Computed values

Ga2O3 (P-3m1) by r²SCAN+rVV10 → modulus of rigidity (G) 30 GPa, E 82 GPa [measured: Ga2O3 (β, C2/m): shear modulus 88 GPa (298 K, Voigt average of measured single-crystal stiffnesses), Young's modulus 228 GPa (298 K, Voigt average of measured single-crystal stiffnesses)]
chalcopyrite BeGeP2 by r²SCANh → computed band gap 1.64 eV